Calculated properties

La2Cu2GeAl (space group P-6m2); PBEsol; bulk modulus K: 74 GPa
Ag4 Ti3 (space group I4/mmm, tetragonal); PBEsol; bulk modulus K: 134 GPa
Al5 As2 Sb3 (space group R3m, rhombohedral); PET-OMat-S (machine-learned potential); bulk modulus K: 55 GPa
TaZn2Al (space group P4/mmm); PET-OMAD-S (machine-learned potential); bulk modulus K: 139 GPa